Au6CdAg in Cmmm was studied in r2SCAN+D3(BJ)-ATM, where its energy of formation equals -0.11 eV/atom.